Simulation summary

According to PBEsol, AgTi<sub>2</sub>H<sub>2</sub> (space group #139) (on the lattice of Ti2FeH2) (remark: without LO-TO splitting) has a top optical phonon of 1487 cm-1.

At the PBEsol level, Ga<sub>2</sub>Cu<sub>2</sub>STe<sub>3</sub> (space group #5) (+1.8% shear strain between [100] and [010]) (remark: without LO-TO splitting) shows a top optical phonon of 307 cm-1.

At the r2SCAN level, ZnLiCsS<sub>2</sub> (space group #119) (remark: without LO-TO splitting) shows a top optical phonon of 415 cm-1.

At the r2SCAN level, inverse perovskite InTi<sub>3</sub>N (+3% uniaxial strain along [001]) (remark: without LO-TO splitting) shows a top optical phonon of 608 cm-1.

At the r2SCAN level, anti-NiAs-type niobium nitride (-0.75% uniaxial strain along [1-100]) (remark: without LO-TO splitting) shows a top optical phonon of 667 cm-1.

At the MACE-MPA-0 (machine-learned potential) level, NbTiHfGe (space group #99) (on the lattice of HfTiNbSn) (remark: without LO-TO splitting) shows a top optical phonon of 204 cm-1.

At the GFN1-xTB (tight binding) level, ordered Sn<sub>0.25</sub>Si<sub>0.75</sub> (space group #8) (remark: without LO-TO splitting) shows a top optical phonon of 477 cm-1.

At the LDA level, ZnCd<sub>2</sub>SeTe<sub>2</sub> (space group #119) (+1.2% shear strain between [001] and [100]) (remark: without LO-TO splitting) shows a top optical phonon of 191 cm-1.

At the PET-OMAD-S (machine-learned potential) level, Sc4PSe3 (space group Pm-3m) (+1% biaxial strain in the (111) plane) (remark: without LO-TO splitting) shows a top optical phonon of 290 cm-1.

At the PBEsol level, AgNbHf<sub>2</sub> (space group #123) (remark: without LO-TO splitting) shows a top optical phonon of 194 cm-1.

According to PET-OMAD-S (machine-learned potential), InRhHf<sub>4</sub> (space group #123) (+2.4% biaxial strain in the (001) plane, other dimensions held) (remark: without LO-TO splitting) has a top optical phonon of 152 cm-1.

At the SevenNet-l3i5 (machine-learned potential) level, NbW<sub>3</sub> (space group #40) (remark: without LO-TO splitting) shows a top optical phonon of 232 cm-1.

According to PET-OMAD-S+D3(BJ) (machine-learned potential), SiBiSe<sub>3</sub> (space group #162) (remark: without LO-TO splitting) has a top optical phonon of 528 cm-1.

At the r2SCAN level, Cd<sub>2</sub>AgCuBa<sub>2</sub>S<sub>5</sub> (space group #8) (+2.25% biaxial strain in the (001) plane) (remark: without LO-TO splitting) shows a top optical phonon of 302 cm-1.

According to SevenNet-l3i5 (machine-learned potential), Zn<sub>2</sub>SrCs<sub>2</sub>S<sub>4</sub> (space group #12) (remark: without LO-TO splitting) has a top optical phonon of 300 cm-1.

According to PBEsol, Al<sub>2</sub>Ga<sub>2</sub>N<sub>3</sub>As (space group #156) (+3% biaxial strain in the (0001) plane, other dimensions held) (remark: without LO-TO splitting) has a top optical phonon of 649 cm-1.

According to HSE06, MgLaCuGa (space group F-43m) (remark: without LO-TO splitting) has a top optical phonon of 197 cm-1.

At the MACE-MPA-0 (machine-learned potential) level, TaMo8 (space group I4/mmm) (remark: without LO-TO splitting) shows a top optical phonon of 258 cm-1.

According to HSE06, BiNa<sub>2</sub>CsF<sub>6</sub> (space group #146) (remark: without LO-TO splitting) has a top optical phonon of 423 cm-1.

According to r2SCAN, Co3Al2Ge2 (space group Immm) (-0.5% biaxial strain in the (100) plane) (remark: without LO-TO splitting) has a top optical phonon of 398 cm-1.

At the PBEsol level, BaB2GeO6 (space group R-3) (+0.75% uniaxial strain along [0001]) (remark: without LO-TO splitting) shows a top optical phonon of 1222 cm-1.

At the PET-MAD-S 1.6 (machine-learned potential) level, ZnCd<sub>4</sub>SeTe<sub>4</sub> (space group #119) (-0.75% biaxial strain in the (001) plane) (remark: without LO-TO splitting) shows a top optical phonon of 188 cm-1.

According to PBEsol, ordered Ga<sub>0.375</sub>Al<sub>0.625</sub>As (space group #156) (remark: without LO-TO splitting) has a top optical phonon of 379 cm-1.

According to r2SCAN, Cu<sub>2</sub>MgGeSe<sub>4</sub> (space group #121) (remark: without LO-TO splitting) has a top optical phonon of 290 cm-1.